crystal; method; log10 of the forward rate constant in s⁻¹ (200 °C); log10 of the forward rate constant in s⁻¹ (300 °C); log10 of the forward rate constant in s⁻¹ (400 °C); log10 of the backward rate constant in s⁻¹ (300 °C, per site at unit coverages)
splitting of CCCO* into co-products C2* and CO* on the (10-15) face of ruthenium; harmonic transition-state theory on RPBE//rev-vdW-DF2; 10.7; 11.2; 11.5; 5.6